rhombohedral S1 Se3 Sn5 Te1 (R3m, No. 160), [0001] axis strained uniaxially by -0.75% by HSE06 (remark: doubtful: the k-points may have missed a band edge, or a crossing of bands) → calculated VBM–CBM gap 0.34 eV